Within DFT (r2SCAN), orthorhombic LaMo2N6Y [Amm2, no. 38] ((010) in-plane biaxial strain of -1.5%) (remark: doubtful) is found to have an average ε∞ of 8.744 and a n_avg (long-wavelength limit, mean over directions) of 2.957.